First-principles data

HISS predicts that missing O atom with N added, near the boundary of amorphous HfO$_2$ on amorphous InGaZn$_4$O$_7$ (distance from interface 1 into the amorphous HfO$_2$: 0.2 Å) (remark: one site in one model; the defect moves or rebonds away from this site; a lower structure may be missing; not checked against measurements) has a nitrogen binding energy (positive when bound, relative to the free atom) for E$_F$ at the bottom of the conduction band of amorphous InGaZn$_4$O$_7$ of 2.78 eV.
DD-RSH-CAM gives P in an interstitial position ($\mathrm{P_{i}}$) in zircon-type hafnium silicate a d$_{min}$(P–O), q = +5 of 1.48 Å, a d$_{min}$(P–O), q = +3 of 1.53 Å, a d$_{min}$(P–O), q = +1 of 1.58 Å, a d$_{min}$(P–O), q = -1 of 1.84 Å, a d$_{min}$(P–Si), q = -3 of 2.13 Å and a d$_{min}$(P–Si), q = -5 of 2.12 Å.
ωB97M-V/SMD//B3LYP-D4 gives the aqueous cleavage of the In-As bond of In(OH)2(H2O)-AsH2 (a cluster model of InAs) by HF (3 further explicit waters, etchant at 1 mol/L, a path on which the metal first binds the new group) (remark: this method missed its lab check; the metal has fewer neighbors than in many solids, so may react far more easily than its film; the metal may hold too few waters; ωB97M-V's barriers on metals are below measured ones) a Gibbs energy of activation at 25 °C taken as the largest increase from the reactants or any preceding minimum on or off the reaction path of 97.7 kJ/mol and a log10 of the Eyring rate constant per bond (s⁻¹) at 25 °C and 1 M etchant of -4.3.
r2SCAN+rVV10 gives perovskite (SrTiO$_3$)_8 containing 7 substitutional Ca at Sr positions (one quasi-random cell, stress-free, space group Pm) (remark: not checked against measurements) an effective coordination number (ECN) of strontium of 8.8, a greatest distance of any Sr atom from its ideal site of 0.12 Å, a mean distance between titanium and its coordinating neighbours of 1.953 Å, a shortest Ti bond length of 1.917 Å, an effective coordination number (ECN) of titanium of 6 and a greatest distance of any Ti atom from its ideal site of 0.05 Å.
r2SCAN-D4/SMD//B3LYP-D4 predicts that Hf-O cleavage by aqueous HO$_2$⁻ (O-O bond preserved) in a Hf(OH)$_3$-OHf(OH)$_3$ cluster representing HfO$_2$ (3 extra explicit H2O, [etchant] = 1 M, incoming ligand coordinates to the metal first) (remark: this method missed its lab check; in ωB97M-V/SMD it lies below a neighboring minimum, so is no barrier from that side; includes the metal's uptake of water; the metal may hold too few waters; forms with a further bridge, which can be much lower, were left out) has a first transition-state free energy referenced to the reactants at infinite separation (hafnium–oxygen bond formation, 25 °C) of -105.9 kJ/mol and a ΔG of TS2 vs. separated reactants (H transfer, 25 °C) of -144.1 kJ/mol.
r2SCAN+rVV10 gives MoO$_2$Cl$_2$ adsorbed on H-terminated Si(110), with one H on each top Si atom (coverage 0.80 × 10¹⁴ cm⁻², molecular state) (remark: at best metastable, as a reacted form is lower in r2SCAN+rVV10) a shortest non-bonded adsorbate Mo to surface H distance of 2.89 Å, a largest adsorption-induced change in Mo-O bond length of 0.004 Å and a largest adsorption-induced change in Mo-Cl bond length of 0.004 Å.
DFT-LDA predicts that wurtzite AlN with Hf on 8.33% of the cation sites and C on 8.33% of the anion sites (stress-free, one quasi-random Al44Hf4C4N44 cell) has an open-circuit longitudinal sound velocity along the c axis of 9.42 km s⁻¹.
harmonic transition-state theory on RPBE//rev-vdW-DF2 gives loss of the cyclo-CCHCHCHCH ligand from Rh(cyclo-CCHCHCHCH)(C$_2$H$_4$)$_2$* to the Rh(111) surface, leaving Rh(C$_2$H$_4$)$_2$* (remark: the saddle has no imaginary mode on a rigid slab) a 200 °C forward rate constant, log10(k/s⁻¹) of 8.7, a 300 °C forward rate constant, log10(k/s⁻¹) of 9.5, a 400 °C forward rate constant, log10(k/s⁻¹) of 10.0 and a lg(k$_{rev}$/s⁻¹) at 300 °C, site-normalised, unit coverages of 11.9.
r2SCAN meta-GGA predicts that vacant O site near the boundary between non-crystalline Hf$_{0.5}$Zr$_{0.5}$O$_2$ and non-crystalline SiO$_2$ (2-coordinated site (all Si) in amorphous SiO$_2$, 3.1 Å away from interface 1) (remark: one site in one model; a nearby site is lower; a lower state of another sort isn't counted; not converged with the cell's size; the same calculation in HSE06 missed its lab check) has a spacing of the (q/q−1) and (q+1/q) charge transition levels, U_eff = ε(q/q−1) − ε(q+1/q), at q = +1 of -1.19 eV.
transition-state theory on r2SCAN+rVV10 gives the reaction OH* + PhPO3H2 → C6H6O3P* + H2O (with further changes of bonds; PhPO3H2 = phenylphosphonic acid) on a-HfO$_2$ with an OH site density of 6.7 sites/nm² (surface cell area 1.19 nm², p = 10 Pa) (remark: this method missed its lab check on sticking probabilities; one patch of a glass that a learned potential made; other bonds change too; with estimated vibrations) a log10(net TOF / s⁻¹) at 150 °C, without competing reactions of 4.3, a log10(net TOF / s⁻¹) at 250 °C, without competing reactions of 4.3, a log10(net TOF / s⁻¹) at 350 °C, without competing reactions of 4.2 and a log10(net TOF / s⁻¹) at 450 °C, without competing reactions of 4.2.
B2GP-PLYP-D3(BJ)//ωB97X-D3(BJ) gives dissociative electron capture by gaseous WO(NH$_2$) to form the WO⁻ anion and neutral NH$_2$ (remark: not checked against measurements) a thermochemical threshold at 0 K of 3.03 eV.
rev-vdW-DF2//r2SCAN+rVV10 gives the reaction Mo(cht)(CO)3 → Mo(cht)(CO)2* + CO (Mo(cht)(CO)3 = tricarbonyl(cycloheptatriene)molybdenum) at a full inhibitor layer of (dimethylamino)trimethylsilane (bound by SiMe3(NMe2) + H* → SiC3H9* + C2H7N; 2.8 per nm²), less one molecule per cell, on a-SiO$_2$ with an OH site density of 4.1 sites/nm² (lateral cell area: 1.45 nm²) (remark: not checked against measurements; from a constrained structure, not a true saddle; one patch of a glass that a learned potential made; the slab has a lower form) an E$_{TS}$ relative to the separated reactants of 1.40 eV, an activation energy from the adsorbed state of 2.09 eV and a ΔE$_{TS}$ = E$_{TS}$(with inhibitor) − E$_{TS}$(without inhibitor), best site on each surface of 0.58 eV.
B2GP-PLYP-D3(BJ)//ωB97X-D3(BJ) predicts that gaseous RhCl2Br (name: bromodichlororhodium) (remark: not checked against measurements; a ground state's spin is unsure) has a VIE of 9.54 eV, an IE_ad of 9.46 eV and an EA (adiabatic) of 3.88 eV.
PBE0-D3(BJ) predicts that gaseous SbH2(NiPr2) has a permanent electric dipole moment of 0.77 D, an energy of the highest-lying occupied molecular orbital of -6.01 eV, a calculated HOMO/LUMO gap, ΔE$_H$-L of 5.58 eV, a zero-point correction of 546.6 kJ/mol, a S°_298 of 447 J/(mol K) and a harmonic IR peak position of the most intense band of 1873 cm^-1.
r2SCAN+rVV10//rev-vdW-DF2 gives the reaction Ir(cyclo[C(CHCH3)CHCHCHCH])(cod)* → Ir(cod)* + cyclo[C(CHCH3)CHCHCHCH]* on Ir(111) (cod: 1,5-cyclooctadiene) (remark: the same calculation in rev-vdW-DF2 missed its lab check) an E$_a$ from the adsorbed reactant of 0.43 eV.
ωB97M-V/SMD//B3LYP-D4 predicts that the oxidative attack of aqueous HO$_2$⁻ on the Ge–Si bond of the GeH(OH)$_2$–SiH$_3$ cluster model of SiGe (3 additional explicit water molecules, 1 M etchant, stepwise oxidation) (remark: this method missed its lab check) has a free energy of the pre-reaction complex with respect to the isolated reactants at 25 °C of 14.2 kJ/mol, a first transition-state free energy referenced to the reactants at infinite separation (silicon–oxygen bond formation, 25 °C) of 21.8 kJ/mol, an intermediate Gibbs free energy w.r.t. reactants at infinite separation (unbroken bond, 25 °C) of 5.8 kJ/mol, a Gibbs energy of the second transition state relative to the separated reactants (Ge-O forms, Ge-Si breaks and O-O breaks, 25 °C) of 30.1 kJ/mol and a product-complex free energy at 25 °C, referenced to the free reactants of -462.9 kJ/mol.
LAK on r2SCAN geometries predicts that arsenic-doped Si$_3$Ge (P-4m2) containing 3.8×10²⁰ cm⁻³ of substitutional As_Ge (3.12% of that sublattice) (ordered alloy, neutral dopants in a periodic supercell, undoped r2SCAN lattice parameters, without SOC) (remark: not checked against measurements; the sampled k-points may miss some valleys) has an E$_F$ − E$_C$ of 0.277 eV.
r2SCAN+rVV10 predicts that cation-deficient wurtzite GaN with 2.08% of cation sites vacant to compensate Hf on 6.25% of cation sites (0 GPa, one Ga$_{44}$Hf$_3$N$_{48}$ quasirandom supercell, spatially uniform +P to −P switching through P6_3/mmc) has a transition-state cell volume normalised by the number of cation sites of 22.60 Å3, a ratio of lattice constants c/a at the transition state of 1.425 and a calculated band gap E$_g$ (at the transition state) of 1.80 eV.
scalar-relativistic CCSD(T) predicts that an isolated pair of neutral Ti and Sn atoms (lowest electronic state found, relative to the separate atoms) (remark: not checked against measurements) has an interatomic potential energy U(r) at r = 0.6 Å of 1041.0 eV, an interatomic potential energy U(r) at r = 0.7 Å of 600.4 eV, an interatomic potential energy U(r) at r = 0.8 Å of 369.2 eV, an interatomic potential energy U(r) at r = 0.9 Å of 238.9 eV, an interatomic potential energy U(r) at r = 1 Å of 159.9 eV and an interatomic potential energy U(r) at r = 1.1 Å of 108.2 eV.
HSE06 hybrid DFT gives Fe on Si's site in 3C-SiC (F-43m) (in its lowest form at each charge) (remark: the spin is unsure; not checked against measurements) a lowest principal value of the force dipole tensor at defect charge q = +1, Fermi level at the top of the valence band (positive when it dilates the crystal) of -0.2 eV, an elastic dipole tensor, middle principal component, q = +1, E$_F$ at VBM, positive if the defect expands the lattice of -0.2 eV and a highest elastic dipole principal value for the defect with charge +1, Fermi level at the top of the valence band (expansion positive) of 1.5 eV.
r2SCAN+rVV10 predicts that the reaction HexSH → C6H13S* + H* (by S-H scission; HexSH = hexanethiol) on clean Ru(0001) (lateral cell area: 1.01 nm²) (remark: this method missed its lab check on barriers; a lower path may exist) has an activation energy from the adsorbed state of 0.16 eV and an E$_{TS}$ relative to the separated reactants of -2.17 eV.
DFT (PBEsol) gives perovskite (SrTiO$_3$)_4 containing 1 substitutional Ba at Sr positions ((001)-oriented film under +2% biaxial strain, space group Pm, pseudocubic axes with a ≤ b) (remark: the same calculation in r2SCAN+rVV10 missed its lab check; functionals give different space groups; for one orientation of the dopants; the cell is polar, so this may be a frozen ferroelectric's response; r2SCAN+rVV10 missed a lab check of how strain shifts anatase's soft mode; omits the quantum motion that keeps real SrTiO3 non-polar) a wavenumber of the soft transverse optical phonon polarised along a of 109 cm^-1, a soft-mode frequency along the b axis of 71 cm^-1, a soft phonon frequency for polarization along c of 123 cm^-1, a Δε$_{soft}$/ε$_{ion}$ along a of 0.15, a soft-mode fraction of the ionic dielectric tensor component ε$_{ion}$,bb of 0.12 and a Δε$_{soft}$/ε$_{ion}$ along c of 0.25.
B2GP-PLYP-D3(BJ)//ωB97X-D3(BJ) gives Cl⁺ fragment ion production via e⁻ + TaClBr$_2$ → TaBr$_2$ + Cl⁺ + 2e⁻ in the gas phase (remark: not checked against measurements; a ground state's spin is unsure) a thermochemical threshold at 0 K of 17.65 eV.
ωB97M-V/SMD//B3LYP-D4 predicts that the second intermediate in the aqueous cleavage of the Si-Si bond of Si(OSiH3)(SiH3)2-SiH3 (a cluster model of silicon under its native oxide) by F⁻ (3 further explicit waters, etchant at 1 mol/L, associative path; at this point: with the bond broken and a new group on the center) has a WBI of the Si–Si bond to the leaving group of 0.14, an IAO charge on the central Si atom of 1.06 e, a leaving Si atom charge (IAO) of -0.24 e and a Si-F WBO (newly formed bond) of 0.55.